Calculated properties

[r2SCAN meta-GGA] MoZnO4 in I-4, No. 82, no spin: E_form = -1.9 eV per atom [measured: MoZnO4 (P-1): formation enthalpy = -1139.7 kJ/mol]
[r2SCAN meta-GGA] Ba3CuZnSb3 in P-6: E_form = -1.0 eV per atom
[HSE06+D3] TaOCl2 in C2/m: E_form = -2.0 eV per atom [measured: TaOCl2 (phase not stated): formation enthalpy = -188 kcal/mol, or -2.038 eV/atom (298 K)]
[r2SCAN+rVV10] GaFeTl2Se4 in Cm, No. 8: E_form = -0.5 eV per atom